Computed values

Calculations on Ga2O3 (space group Pnma, #62) with r2SCAN meta-GGA yield a formation energy of -2.1 eV/atom. Experimentally, Ga2O3 (C2/m) has a formation enthalpy of -1089 kJ/mol (298.15 K).